DFT (LDA) predicts that In2MgRh (0 0 1) in Cmcm, orthorhombic (8.4 Å thick layer) (remark: doubtful: it includes the strain energy of another functional's geometry) has a surface energy γ of 1.23 J m⁻². SOGGA predicts that ordered Cd0.2Hg0.4Zn0.4Se (11-20) in R3m, rhombohedral (8.4 Å thick layer) (remark: doubtful: it includes the strain energy of another functional's geometry) has a surface energy γ of 0.25 J m⁻². optB88-vdW predicts that CuRb2Se4Ta (0 1 0) in Fddd, orthorhombic (17.3 Å thick layer) (remark: doubtful: it includes the strain energy of another functional's geometry) has a surface energy γ of 0.36 J m⁻². DFT-PBEsol predicts that ordered ScPtGa1.5Al0.5 (0 1 0) in Cm, monoclinic (10.5 Å thick layer) has a surface energy γ of 1.73 J m⁻². PET-OMat-S (machine-learned potential) predicts that PdYbZn (0 0 1) in Pnma, orthorhombic (7.8 Å thick layer) has a surface energy γ of 1.20 J m⁻². DFT-r2SCAN gives Au2InZr3 (1 1 0) in P4/mmm, tetragonal (8.7 Å thick layer) a surface energy γ of 1.42 J m⁻². SevenNet-0 (machine-learned potential) predicts that Au5Cu4 (0 0 1) in I4/mmm, tetragonal (5.5 Å thick layer) has a surface energy γ of 1.18 J m⁻². DFT-PBEsol gives BaClN3 (0 1 0) in P21/m, monoclinic (6.7 Å thick layer) a surface energy γ of 0.36 J m⁻². DFT-r2SCAN gives Ag2Pd3Sn (0 0 1) in P2/m, monoclinic (13.9 Å thick layer) a surface energy γ of 0.99 J m⁻². EAM (force field) predicts that Co2FeNi2Pt5 (1 1 0) in P4/mmm, tetragonal (5.7 Å thick layer) has a surface energy γ of 2.54 J m⁻². DFT-r2SCAN predicts that Ca6NiSb2 (10-10) in P-62m, hexagonal (7.1 Å thick layer) has a surface energy γ of 0.62 J m⁻². DFT-HSE06 gives AgCoCu (0 0 1) in C2/m, monoclinic (13.5 Å thick layer) (remark: doubtful: it includes the strain energy of another functional's geometry) a surface energy γ of 0.70 J m⁻². DFT-HSE06 gives La3Pt2Si4 (1 1 0) in C2/m, monoclinic (7.8 Å thick layer) (remark: doubtful: it includes the strain energy of another functional's geometry) a surface energy γ of 1.28 J m⁻². BLYP predicts that CaCoRuSi2 (1 0 0) in I-4m2, tetragonal (12.0 Å thick layer) (remark: doubtful: it includes the strain energy of another functional's geometry) has a surface energy γ of 1.37 J m⁻². DFT-PBEsol gives Ge2TiZr2 (1 0 1) in P4/mbm, tetragonal (11.6 Å thick layer) a surface energy γ of 2.25 J m⁻². DFT-PBEsol gives the (010) surface of Sr2ScSbO6 in P21/c (8.5 Å film) a surface energy γ of 1.36 J m⁻². HISS gives the (110) surface of AgAsO3 in C2/m (8.2 Å film) (remark: doubtful: it includes the strain energy of another functional's geometry) a surface energy γ of 0.49 J m⁻². PET-OMat-S (machine-learned potential) gives Al4Ge2LaNi (10-10) in R-3m, rhombohedral (5.9 Å thick layer) a surface energy γ of 1.20 J m⁻². DFT-r2SCAN gives the (100) surface of RhCo5Ni2 in Pmmn (6.0 Å film) (remark: doubtful: it includes the strain energy of another functional's geometry) a surface energy γ of 2.16 J m⁻². DFT-PBEsol predicts that the (0 0 1) surface plane of CrBr2 (chromium dibromide) in P42/mnm, tetragonal (3.7 Å thick layer) has a surface energy γ of 0.25 J m⁻². DFT-r2SCAN gives the (100) surface of BaNiSnGe2 in I4mm (4.6 Å film) a surface energy γ of 0.68 J m⁻². PET-MAD-S 1.6 (machine-learned potential) gives LaPt2SiZn (1 0 0) in P4/nmm, tetragonal (8.4 Å thick layer) a surface energy γ of 1.24 J m⁻². DFT-r2SCAN gives Ca2Rh2Sb (1 0 0) in C2/c, monoclinic (14.4 Å thick layer) a surface energy γ of 1.19 J m⁻². DFT-PBEsol predicts that ordered In0.6Ga0.4P (1 0 0) in Imm2, orthorhombic (8.0 Å thick layer) has a surface energy γ of 0.73 J m⁻². DFT-r2SCAN gives the (100) surface of LaZn3Si in I4mm (4.2 Å film) a surface energy γ of 1.25 J m⁻². DFT-HSE06 predicts that the (110) surface of NbRu3Co2Al4 in P4mm (4.2 Å film) (remark: doubtful: it includes the strain energy of another functional's geometry) has a surface energy γ of 2.11 J m⁻². optB88-vdW predicts that Rh2Y2Zn (1 0 0) in Immm, orthorhombic (10.2 Å thick layer) (remark: doubtful: it includes the strain energy of another functional's geometry) has a surface energy γ of 1.65 J m⁻². HSE03 gives InLaMgSr (1 1 0) in F-43m, cubic (5.6 Å thick layer) (remark: doubtful: it includes the strain energy of another functional's geometry) a surface energy γ of 0.57 J m⁻². PET-OMat-S (machine-learned potential) predicts that the (11-20) surface of CoAg3Cu2 in P3m1 (5.4 Å film) has a surface energy γ of 1.03 J m⁻². MACE-MPA-0 (machine-learned potential) predicts that Al4IrNi2Ru (11-20) in R-3m, rhombohedral (8.3 Å thick layer) has a surface energy γ of 1.68 J m⁻². DFT-HSE06 predicts that the (1 0 1) surface plane of anatase (titania) (10.5 Å thick layer) has a surface energy γ of 0.56 J m⁻². As measured, TiO2 (anatase, I41/amd) has a mean surface energy of 0.7 J/m². r²SCAN+D3(BJ)+SOC gives Al3RhSc3Sn2 (10-10) in P-62m, hexagonal (12.0 Å thick layer) a surface energy γ of 1.37 J m⁻².